Calculated properties

Compound & Space group & Theory & Magnetic moment [Bohr magnetons per atom] \\
\hline
Li₂GeWO₆ & C2 & DFT-r2SCAN & 0.00 \\
GaTaO₄ & I4₁md & DFT-r2SCAN & 0.00 \\
rocksalt ScN & Fm3̄m & DFT-r2SCAN & 0.00 \\
BaSrMg2S4 & Cm & DFT-r2SCAN & 0.00 \\
Hg₃TaS₂ & R3m & optB86b-vdW & 0.00 \\
Ce₂RuCN₂ & Immm & DFT-r2SCAN & 0.00 \\
SrCu₂O₂ & I4₁/amd & DFT-HSE06 & 0.00 \\
I-Cu₂WSe₄ & - & r2SCAN+rVV10 & 0.00 \\
CaGaTeBr₃ & P3m1 & r2SCAN+D3 & 0.00 \\
CaBiI & P2₁/m & optB88-vdW & 0.00 \\
La4O5Br2 & P-4m2 & DFT-r2SCAN & 0.00 \\
Ga₂GeO₅ & C2/c & DFT-r2SCAN & 0.00 \\
Zr₇Nb & P6̄m2 & DFT-r2SCAN & 0.00 \\
Ti₄MoC₅ & R3̄m & DFT-r2SCAN & 0.00 \\
TlCuThSe₃ & Cmcm & r2SCAN+rVV10 & 0.00 \\
TiVMoB2 & Pmc21 & DFT-r2SCAN & 0.00 \\
Na3LiF4 & R-3m & DFT-r2SCAN & 0.00 \\
YIrP & P6̄m2 & DFT-r2SCAN & 0.00 \\
LiRuZnSb & F4̄3m & r2SCAN+rVV10 & 0.00 \\
AgAuF₂ & I4̄2d & DFT-r2SCAN & 0.00 \\
CaNbB₄ & P6/mmm & DFT-PBEsol & 0.00 \\
KICl₂ & Pnma & r2SCAN+rVV10 & 0.00 \\
Cs₃PO₄ & Cm & DFT-PBEsol & 0.00 \\
Na₄SnSe₄ & P4̄2₁c & r2SCAN+rVV10 & 0.00 \\
K₂HfSe₃ & C2/c & r2SCAN+rVV10 & 0.00 \\
PdGaAl & F-43m & DFT-r2SCAN & 0.00 \\
LiRu2Sb & Fm-3m & DFT-r2SCAN & 0.00 \\
Li₃PH₂ & P4mm & r2SCAN+rVV10 & 0.00 \\
BaNiSn₃ & Pm3̄m & r2SCAN+rVV10 & 0.00 \\
Ba8Hf7TiO24 & P4mm & DFT-r2SCAN & 0.00 \\
MgIn₂GeO₆ & R3 & DFT-r2SCAN & 0.00 \\
LiNbF₆ & R3̄ & DFT-r2SCAN & 0.00 \\